1. a-Al$_{2}$O$_{3}$ with OH (reconstructed), recoil ejection of H from the surface, one trajectory with 6.896 eV imparted along the outward normal to the topmost atom, H, held to the surface by 1 H-O bond, 1.11 nm² surface cell at 0 K: r2SCAN molecular dynamics (remark: a learned potential made the glass) force pulling the H back (at 1.53 fs) 4.92 eV/Å, force pulling the H back (at 3.38 fs) 5.07 eV/Å, force pulling the H back (at 6.3 fs) 2.28 eV/Å, force pulling the H back (at 11.68 fs) 0.40 eV/Å, force pulling the H back (at 19.29 fs) 0.06 eV/Å
2. initially clean Si(100)-p(2×2) (asymmetric dimers) with 10.2 H/nm² added, recoil ejection of H from the surface, one trajectory with 3.694 eV imparted along the outward normal to the topmost atom, H, held to the surface by 1 H-Si bond, 1.18 nm² surface cell at 0 K: r2SCAN molecular dynamics force pulling the H back (at 2.14 fs) 2.89 eV/Å, force pulling the H back (at 4.94 fs) 2.36 eV/Å, force pulling the H back (at 9.15 fs) 0.80 eV/Å, force pulling the H back (at 15.17 fs) 0.33 eV/Å